DFT results

B1-phase GaN with Sr occupying 4.17% and Zr occupying 4.17% of cation sites, cell and ions relaxed to zero stress, single Ga44Sr2Zr2N48 SQS cell by DFT-LDA (remark: the same calculation in r2SCAN+rVV10 missed its lab check) => relative energy with respect to the wurtzite phase 736.5 meV per formula unit
Zn/Sn co-doped zinc-blende GaN (25% Zn and 25% Sn, as fractions of cation sites), cell and ions relaxed to zero stress, single Ga24Zn12Sn12N48 SQS cell by r²SCAN+rVV10 (remark: not checked against measurements) => relative energy with respect to the wurtzite phase 1.5 meV per formula unit
(Mg, Si) co-doped layered hexagonal Al0.67Sc0.33N with 2.08% Mg and 2.08% Si on the cation sites, layers held flat, cell and ions relaxed to zero stress, single Al30Sc16SiMgN48 SQS cell by DFT-LDA (remark: not checked against measurements) => relative energy with respect to the wurtzite phase 30.4 meV per formula unit
vacancy-compensated Na-doped zinc-blende ZnO (8.33% of cation sites substituted, 4.17% of O sites vacant), cell and ions relaxed to zero stress, single Zn44Na4O46 SQS cell by DFT-LDA (remark: not checked against measurements) => relative energy with respect to the wurtzite phase 15.5 meV per formula unit
B1-phase AlN with Li occupying 2.08% and Ti occupying 4.17% of cation sites, cell and ions relaxed to zero stress, single Al45Ti2LiN48 SQS cell by GGA-PBEsol (remark: the same calculation in r2SCAN+rVV10 missed its lab check) => relative energy with respect to the wurtzite phase 159.0 meV per formula unit
flat-constrained layered hexagonal ZnO with 2.08% S substitution on the anion sublattice, Zn48O47S supercell, zero stress by HSE06 on r²SCAN+rVV10 geometries (remark: not checked against measurements) => relative energy with respect to the wurtzite phase 138.7 meV per formula unit
zinc blende Al0.67Sc0.33N with Zn on 2.08% of the cation sites and O on 2.08% of the anion sites, stress-free, one quasi-random Al31Sc16ZnN47O cell by DFT-LDA (remark: not checked against measurements) => relative energy with respect to the wurtzite phase 104.5 meV per formula unit
Be/Si co-doped zinc-blende AlN (16.7% Be and 16.7% Si, as fractions of cation sites), cell and ions relaxed to zero stress, single Al32Be8Si8N48 SQS cell by GGA-PBEsol (remark: not checked against measurements) => relative energy with respect to the wurtzite phase 8.7 meV per formula unit
Zn/Si co-doped zinc-blende Al0.67Sc0.33N (8.33% Zn and 8.33% Si, as fractions of cation sites), cell and ions relaxed to zero stress, single Al24Sc16Si4Zn4N48 SQS cell by DFT-LDA (remark: not checked against measurements) => relative energy with respect to the wurtzite phase 72.5 meV per formula unit